Calculated properties

Compound & Space group & Case & Theory & Result \\
\hline
Hf$_{5}$C$_{4}$O & R$\bar{3}$m & [11$\bar{2}$0] axis strained uniaxially by -3% & rev-vdW-DF2 & mean density of states in a window of roughly ±0.2 eV centred on E$_{F}$ 0.281 states/eV per atom \\
Co$_{2}$B & I4/mcm & (001) biaxial strain, ε = +1.2% & GGA-PBEsol & strain component in the direction normal to (001) -1.273 % \\
CaMg$_{3}$Ge$_{8}$O$_{20}$ & Pm & - & SG4 & absorption edge at α = 10 μm⁻¹ 4.481 eV; reflectance R at λ = 589 nm 11.56 %; index of refraction at 589 nm 2.030; absorption index k at 589 nm 0.000; index of refraction at 193 nm 2.242; absorption index k at 193 nm 0.526 \\
Sc$_{2}$Ti$_{2}$O$_{7}$ & Fd$\bar{3}$m & - & GGA-PBEsol & volume per atom 11 Å3/atom \\